Calculations on KCeCuCl6 (space group C2/c, No. 15) with r2SCAN+rVV10 yield a band centre from the Fermi level (filled shells, Cu 3d) of -2.31 eV, an electrons per atom (filled shells, Cl 3p) of 5.5 and a band centre from the Fermi level (filled shells, Cl 3p) of -3.19 eV.